{"compound": "GeC7", "space_group": "Amm2", "method": "PBE0@PBE", "calculated electronic band gap [eV]": 2.65}
{"compound": "InGaBiI (indium gallium bismuth iodide)", "space_group": "P63mc", "method": "DFT (PBE)", "calculated electronic band gap [eV]": 0.00}